DFT results

Zn2GeSiP4 (space group I-4)
functional: HSE06
calculated band gap E_g: 1.91 eV

cubic B1 Be1 Si1 (space group F-43m, #216)
functional: r²SCAN
formation energy per atom: 0.41 eV/atom

hexagonal Au1 Ge1 Lu1 (space group P63mc, #186), under uniaxial strain of +2% in the [1-100] direction
functional: N12
mean density of states in a window of roughly ±0.2 eV centred on E_F: 0.177 states/eV per atom

monoclinic C1 N2 Ta1 W2 (space group Cm, #8)
functional: PBEsol
bulk modulus B_0: 393 GPa

Al5P2As3 (space group I-4m2), -1% biaxial strain in the (110) plane
functional: r²SCAN
strain energy: 1.774 meV per atom
⟨σ_∥⟩ (tension positive): -1.311 GPa

monoclinic Ag2 As1 Li1 Se2 Te2 (space group C2, #5)
functional: r²SCAN
formation energy per atom: -0.26 eV/atom

cubic Al4 Bi3 Sb1 (space group P-43m, #215)
functional: PET-OMAD-S (machine-learned potential)
bulk modulus B_0: 39 GPa

Cu3Au-type PdCu3, at a pressure of 3 GPa
functional: HSE06
lowest ω_opt(Γ) (< 0 if imaginary): 148.5 cm^-1